DFT results

We ran r²SCAN+rVV10 on restructured C54 TiSi2(001) with 30.6 F nm⁻² adsorbed on the initially bare surface (1.57 nm^2 surface supercell) (remark: a rebuilt layer, which a real surface needn't reach; from a provisional projection) and found that its mean F-Si ICOHP (added F bonded to 1 Si) is -8.89 eV and its mean F-Si bond order ICOBI (added F bonded to 1 Si) is 0.68. When β-Si3N4(10-10) (4.5 NH2/nm², 4.5 NH/nm²) after uptake of 1.5 HF/nm² (1.32 nm^2 surface supercell) is calculated with r²SCAN+rVV10 (remark: from a provisional projection), the mean F-Si ICOHP (added F bonded to 1 Si) is -8.21 eV and the mean F-Si bond order ICOBI (added F bonded to 1 Si) is 0.59.